Simulation summary

At the B2GP-PLYP-D3(BJ)//ωB97X-D3(BJ) level, gaseous WO(NH2)⁻ (triplet, anion of: amidooxotungsten) (remark: the singlet is spin-contaminated, so the true gap is probably about twice this; a ground state's spin is unsure) shows an electronic energy of the singlet state with respect to the triplet state of 0.25 eV.
At the r2SCAN-D4//ωB97X-D3(BJ) level, the gas-phase dissociative electron attachment e⁻ + ZrEtCl → ZrEt + Cl⁻ (remark: not checked against measurements; a ground state's spin is unsure) shows a thermochemical reaction threshold ΔE(0 K) of 1.91 eV.
According to DFT-r2SCAN, cleavage fracture on (211) planes in sodium chloride (space group Fm-3m) (remark: this method missed its lab check; leaves out plastic flow and lattice trapping) has a Griffith fracture toughness K_Ic (min. over crack front orientations) of 0.203 MPa m^0.5 and a Griffith K_Ic for the toughest crack-front direction of 0.207 MPa m^0.5.
At the DFT-r2SCAN level, an In atom (bonded to 5 O at 2.09 to 2.31 Å) in amorphous In-Zn-O with In:Zn = 1:2 (defect-free, quenched sample 1) (remark: such values missed their lab check, which had only other elements; a learned potential made the glass) shows a ¹¹⁵In quadrupole coupling C_Q (eQV_zz/h) of -151 MHz and an asymmetry parameter η of the electric field gradient tensor of 0.87.